Simulation summary

1. lead hexachloroplatinate (PbPtCl6) (space group #166): DFT-HSE06 computed band gap Eg 2.56 eV
2. metatitanic acid (TiO(OH)2) (space group #38): r2SCAN+D4 computed band gap Eg 3.20 eV
3. CsLiS (space group #129): DFT-HSE06 computed band gap Eg 3.45 eV
4. double perovskite lanthanum magnesium titanate: DFT-r2SCAN computed band gap Eg 3.68 eV